Simulation summary

crystal & symmetry & system & observed & method & remark & result \\
\hline
Cu3CSe & Pmmm & - & - & PBE & - & atomic volume 14 A^3/atom \\
PtBi & P63/mmc & on the lattice of MnBi & - & PET-OMat-S (machine-learned potential) & without LO-TO splitting & highest-frequency Γ mode without LO–TO splitting 146 cm⁻¹ \\
PrAuPb & P63/mmc, no. 194 & - & - & PBE & - & heat of formation -0.6 eV per atom \\
willemite-II Si3N4 & - & +2.4% uniaxial strain along [111] & unstrained Si3N4 (amorphous): band gap 5.0 eV (approximate value) & HSE06@PBE & - & computed energy gap 5.3 eV \\
PbHgSe2 & - & freestanding sheet, -0.75% biaxial strain in its plane & - & WC & - & computed direct band gap 0.393 eV \\
CaCdC2O6 & R-3, no. 148 & - & - & GW (G₀W₀@PBEsol) & - & computed direct band gap 6.905 eV \\
TiHf2ZrSi4 & Pmmm, no. 47 & - & - & PBE & doubtful: it includes the strain energy of another functional's geometry & heat of formation -0.5 eV per atom \\
ScBiAl2O6 & I-42m, no. 121 & at 7.5 GPa & - & GLLB-SC & - & computed energy gap 5.0 eV \\
Ta2W2C3N & Fmm2, no. 42 & - & - & PW91 & - & D(E) averaged from about 0.2 eV below to about 0.2 eV above EF 0.382 states/eV per atom \\
NbMoN2 & P-3m1 & +1.6% biaxial strain in the (0001) plane, other dimensions held & - & PET-OMat-S (machine-learned potential) & - & strain energy Es 10.96 meV atom⁻¹; half-trace of the in-plane stress tensor (compression negative) 10.06 GPa \\
MgMnSe2 & P-4m2 & at 1 GPa & - & r2SCANh & - & computed energy gap 3.6 eV \\
gamma-GaSe & R3m & +2% biaxial strain in the (0001) plane, other dimensions held & GaSe (phase not stated): hole mass 0.5 m_e (density-of-states, approximate value, p-type, Hall constant) & r2SCAN & - & mh* (harmonic average over directions) 0.299 m_e \\